ScSi [Pnma]; HSE06; formation energy per atom -0.89 eV/atom
Bi2 Ca1 Mg1 Rb2 [P-4m2]; r2SCAN; mean atomic volume 39.3 Å³ per atom
Ir1 La4 O7 [C2/m]; SevenNet-0 (machine-learned potential); formation energy per atom -2.92 eV/atom
Co1 Nb1 Ni2 Si5 [Imm2]; r2SCAN; mean atomic volume 13.6 Å³ per atom
Ge1 O3 Sn1 [R3m]; QSGW; calculated E_gap 3.19 eV
Cr2 O5 Sr2 [Pmmm], spins alternating (001) planes; PBEsol (remark: doubtful); net magnetization 0.06 μB/atom
Al2 Cu4 Ni1 [R-3m], +2.4% uniaxial strain along [11-20]; SevenNet-l3i5 (machine-learned potential); mean atomic volume 12.7 Å³ per atom
C2H4O2SSe [Pc], at 3 GPa; HSE06+D3(BJ) (remark: without LO-TO splitting); highest phonon wavenumber at q = 0 (without LO–TO splitting) 3253 1/cm